First-principles data

compound & space group & theory & calculated energy gap [eV] \\
\hline
NbW3Si8 & Pmmm & HSE12s & 0.00 \\
PrNiSi2 & Amm2 & DFT-HSE06 & 0.00 \\